Calculated properties

crystal & system & functional & remark & result \\
\hline
second transition state in the aqueous oxidation of the Si-Si bond of Si(SiH3)(NH2)(OH)-SiH3 (a cluster model of silicon with nitrogen) by HO2⁻ & 3 further explicit waters, etchant at 1 mol/L, multistep oxidation; at this point: Si-O forms, Si-Si breaks, O-O breaks and H transfer & B3LYP-D4/C-PCM & - & length of the Si–Si bond to the leaving group 2.450 angstrom; absolute value of the imaginary frequency 350 1/cm \\
gas-phase abstraction Pt(MeCp)(CH3)3 + NH2 → Pt(cyclo[C(CH2)CHCHCHCH])(CH3)3 + NH3 & - & ωB97X-D3(BJ) & - & S(products) − S(reactants) at 298 K and 1 bar -6.3 J/(mol K); ΔZPVE from reactants to products 4.5 kJ mol⁻¹ \\
gas-phase dissociation Ti(OEt) → Ti + OEt & - & PBE0-D3(BJ)//ωB97X-D3(BJ) & not checked against measurements; a ground state's spin is unsure; a structure keeps a stray imaginary mode & bond dissociation energy (BDE) at 0 K 4.10 eV \\
the gas-phase protolysis ScCp3 + HI → ScCp2I + CpH & - & transition-state theory with Eckart tunneling on ωB97M-V//ωB97X-D3(BJ) & this method missed its lab check on rates & log10 of the high-pressure-limit rate constant (cm³ molecule⁻¹ s⁻¹) at 100 °C -16.0; log10 of the high-pressure-limit rate constant (cm³ molecule⁻¹ s⁻¹) at 200 °C -15.5; log10 of the high-pressure-limit rate constant (cm³ molecule⁻¹ s⁻¹) at 300 °C -15.1; log10 of the high-pressure-limit rate constant (cm³ molecule⁻¹ s⁻¹) at 400 °C -14.8 \\
amorphous phase of In-Ga-Zn-O with 1:3:2 cation stoichiometry & In atom (neighbours O at 2.03, 2.03, 2.04 and 2.09 Å; nearest metal Zn at 2.91 Å; 4.6 Å from the defect) at an O vacancy (charge +1; the missing O was bonded to 2 Ga and 1 Zn; nearest metals Ga at 1.9 Å, Ga at 1.9 Å, Zn at 2.8 Å, Ga at 3.2 Å and Ga at 3.3 Å) & r²SCAN & a learned potential made the glass; this form is never the stable one in HSE06 & local s spin magnetization inside the PAW sphere 0.001 electrons; n$_{p}$↑ − n$_{p}$↓ within the atomic PAW sphere 0.003 electrons; on-site d spin population (PAW sphere) 0.001 electrons \\
gas-phase dissociative electron attachment e⁻ + BMe2(O2CH) → BMe(O2CH) + CH3⁻ & - & r2SCAN-D4//ωB97X-D3(BJ) & not checked against measurements & thermochemical onset at 0 K 3.29 eV \\
hydrogen interstitial in a-InGaZnO$_{4}$ & site average, E$_{F}$ at the conduction-band edge, referenced to ½H$_{2}$ & HSE & a learned potential made the glass; not checked against measurements; some of its traps are shallow in r2SCAN, and may ionise in a larger cell & formation energy in charge state -1 0.70 eV \\
a-SiO$_{2}$ (4.1 OH/nm²) & reaction O-H* + SiH3Cl → O-SiH3* + HCl, surface cell area 1.45 nm² & ωB97M-V//r2SCAN+rVV10 & not checked against measurements; one patch of a glass that a learned potential made; the reference surface relaxed to a lower form; the slab has a lower form & E(adsorbed products) − E(separated reactants) -0.49 eV; overall reaction energy, separated reactants to separated products -0.13 eV; reaction energy for desorption of the gaseous product 0.35 eV \\